Calculated properties

Q: What does r²SCAN give for tetragonal ordered CuGa0.5Al0.5S2 [No. 82]?
A: The electric field gradient V_zz at Ga is -0.61 ×10²¹ V/m², the EFG asymmetry parameter η at the Ga site is 0.00, the magnitude of e²qQ/h at the Ga site is 2.52 MHz, the highest nuclear quadrupole resonance frequency of gallium is 1.26 MHz, the electric field gradient V_zz at Al is -0.165 ×10²¹ V/m² and the EFG asymmetry parameter η at the Al site is 0.00.

Task: estimate the r²SCAN result for rhombohedral Bi2MgSnO6 [No. 146].
Answer: bandgap pressure coefficient α_P -9.9 meV/GPa, computed band gap volume deformation potential 0.88 eV, computed volume deformation potential of the minimum direct band gap 0.87 eV and hydrostatic bulk modulus 88.9 GPa